HSE06 hybrid DFT run on ZnO, Zn vacancy (VZn), charge -1, spin 1/2, about Cs symmetry, nucleus: Zn with 4 O at 1.92 to 2.01 Å, 2.01 Å from the atom with the most spin (remark: the isotropic part lacks core polarization) finished: zinc-67 hyperfine interaction along the principal axis of weakest coupling = -13.3 MHz, intermediate-magnitude principal value of the ⁶⁷Zn hyperfine tensor = -19.3 MHz, ⁶⁷Zn principal hyperfine coupling constant (largest in magnitude) = -20.4 MHz
HSE06 hybrid DFT run on InGaZnO4 in P2/m, F interstitial complexed with the H interstitial (F_i–H_i), Ga and Zn ordered in rows, charge +1, spin 1/2, about C1 symmetry, nucleus: Zn with 4 O at 1.96 to 2.02 Å, 2.02 Å from the atom with the most spin (remark: a lower, rearranged state exists; the isotropic part lacks core polarization) finished: zinc-67 hyperfine interaction along the principal axis of weakest coupling = -10.7 MHz, intermediate-magnitude principal value of the ⁶⁷Zn hyperfine tensor = -11.9 MHz, ⁶⁷Zn principal hyperfine coupling constant (largest in magnitude) = -14.2 MHz
HSE06 hybrid DFT run on Si, substitutional Zn complexed with the C interstitial (Zn_Si–C_i), charge -1, spin 1/2, about C2v symmetry, nucleus: Zn with 1 C at 1.94 Å and 2 Si at 2.29 Å, part of the defect, 1.94 Å from the atom with the most spin (remark: a lower, rearranged state exists; the isotropic part lacks core polarization) finished: zinc-67 hyperfine interaction along the principal axis of weakest coupling = -18.7 MHz, intermediate-magnitude principal value of the ⁶⁷Zn hyperfine tensor = -20.3 MHz, ⁶⁷Zn principal hyperfine coupling constant (largest in magnitude) = -26.0 MHz
HSE06 hybrid DFT run on β-Ga2O3 in C2/m, Zn on Ga's site, charge 0, spin 1/2, on the Ga site with 4 O at a mean 1.84 Å, about Cs symmetry, nucleus: Zn with 4 O at 1.89 to 2.02 Å, part of the defect, 2.02 Å from the atom with the most spin (remark: the isotropic part lacks core polarization) finished: zinc-67 hyperfine interaction along the principal axis of weakest coupling = -12.4 MHz, intermediate-magnitude principal value of the ⁶⁷Zn hyperfine tensor = -20.9 MHz, ⁶⁷Zn principal hyperfine coupling constant (largest in magnitude) = -21.9 MHz